Calculated properties

We ran r2SCAN on the neutral calcium vacancy (V_Ca) in Ca₆ZrSe₈ in Fm3̄m (supercell of 30 atoms) and found that its calculated max. energy gap near EF is 2.022 eV and its calculated HOMO-LUMO energy gap ΔEHL is 0.000 eV. When silicon incorporated on the nitrogen sublattice (Si_N) (site 2 of 4) in AlB₂N₂P in P3m1 (doped with 25% silicon) is calculated with LDA, the density of states within about 0.4 eV of the Fermi energy is 0.123 states/eV per atom. We ran PBEsol on the (112̄0) facet of MgLa₂MnO₆ in R3̄ (8.2 Å thick film) and found that its E_surf is 1.2 J/m^2. When the (010) surface of InAl3Sb4 in Cm (8.9 Å film) is calculated with r2SCAN, the ionisation energy is 5.1 eV. We ran r2SCAN on tellurium incorporated on the chlorine sublattice (Te_Cl) in teepleite (Na₂H₄BO₄Cl) (1 out of 4) and found that its total magnetization of the cell is 1 μB and its maximum site-projected spin moment is 0.372 μB. We ran optB88-vdW on Br substituting for Te in Co2AuTe4 in I41/amd (1 in 16) (remark: doubtful: it includes the strain energy of another functional's geometry) and found that its energy of substitution is -0.1 eV. When the (010) facet of Ca₃Ag₂Ge₄ in C2/m (6.5 Å thick film) is calculated with HSE06, the density of states within about 0.2 eV of the Fermi energy is 0.374 states/eV per atom. We ran HSE12 on chlorine incorporated on the sulfur sublattice (Cl_S) (site 1 of 2) in a sheet of TiS₂I₂ (1 out of 12) (remark: doubtful: the run may have ended in a false, metastable or unconverged electronic or spin state) and found that its electron affinity χ is 4.7 eV. We ran HISS on the (110) surface of PdCrO4 in I41md (8.9 Å film) and found that its maximum site-projected spin moment is 1.834 μB. We ran SOGGA on thallium incorporated on the silicon sublattice (Tl_Si) (site 1 of 2) in beta-B₃Si (1 out of 16) (remark: doubtful: the moment doesn't fit the electron count, so bands are partly filled on this k-mesh) and found that its total magnetization of the cell is 0.885 μB and its maximum site-projected spin moment is 0.146 μB. We ran LDA (VWN) on blue gold (AuIn₂) and found that its density of states within about 0.4 eV of the Fermi energy is 0.343 states/eV per atom. We ran PBEsol on GaAl₃BAs₅ in R3m and found that its θD from elastic constants is 382.5 K. We ran r2SCAN on ordered BeGeP₁.₅Sb₀.₅ in C2 and found that its volume per atom is 19 Å³ per atom. When the (110) surface of NiAu4Cu5 in P4/mmm (8.2 Å film) is calculated with PBEsol, the work function Φ is 5.0 eV. We ran HSE06 on the (110) facet of CsBr₂ in I4/mmm (10.3 Å thick film) and found that its mean nearest-neighbour (NN) spacing is 2.994 Å, its film thickness measured between the outermost atomic centers is 7.142 Å and its min. internuclear distance is 2.403 Å. When the (0001) facet of FeCo₄ in R3̄m (4.0 Å thick film) is calculated with PBEsol, the work function Φ is 4.6 eV.